We ran PBE+D3 on the cadmium mercury zinc telluride CdHg3Zn2Te6 [P1, triclinic] (remark: doubtful: it includes the strain energy of another functional's geometry) and found that its energy of mixing ΔE_mix (reference states: Cd2ZnTe3 and Hg2ZnTe3, both in space group Cc) is 1.366 meV atom⁻¹.